First-principles data

MoC, (11-20) film, about 7 Å thick, with P for the outermost C by PBEsol => D(E) averaged from about 0.2 eV below to about 0.2 eV above EF 0.565 states/eV per atom
Ir4Pt (I4/m) by PBEsol => D(E) averaged from about 0.2 eV below to about 0.2 eV above EF 1.043 states/eV per atom